Crystal	System	Method	Remark	Zr 3d5/2 chemical shift relative to Zr bonded to 3 N and 5 C in gaseous cyclopentadienyltris(dimethylamido)zirconium [eV]
hydroxylated monoclinic ZrO₂ (-111) facet with 4.5 μ-OH groups per nm²	Zr atom (in C9H17N2O3Zr; bonded to 2 N and 5 C, and to 2 O of the surface) of the adsorbed product of the step O-Zr(C5H5)(NMe2)2* + O3 → O-Zr(C5H5)(NMe2)(NMeCH2-OOOH)* (earlier: ZrCp(NMe2)3 binds at O-H and loses NMe2 as HNMe2), coverage 0.75 per nm²	PBEsol ΔSCF on r²SCAN+rVV10 geometries	not checked against measurements; the product may have lower forms; less sure for a transition metal in a compound	0.30